Calculated properties

Na2YScSe3S (Pm, No. 6) / r²SCAN+D3(BJ) (remark: doubtful: it includes the strain energy of another functional's geometry) / energy relative to the composition-weighted average of Na2YScSe4 and Na2YScS4 in their P2/m forms 2.135 meV atom⁻¹